When monoclinic RbTl3(CO3)Cl2 (Pm) is calculated with r²SCAN+rVV10, the magnetic moment per atom is 0.00 Bohr magnetons per atom.
We ran r²SCAN+U on orthorhombic trisodium orthovanadate (Pmn21) and found that its cell volume per atom is 14.7 Å³ per atom.
When orthorhombic nitrosyl bromide (Pnma) is calculated with r²SCAN+D4, the mass per unit volume is 2.95 g/cm3 and the energy relative to competing phases is 173 meV per atom.
When tetragonal LaNi2P2 (P4/nmm) is calculated with the RPA on formation and cohesion (on PBEsol's orbitals), the E_f (RPA) is -0.99 eV atom⁻¹.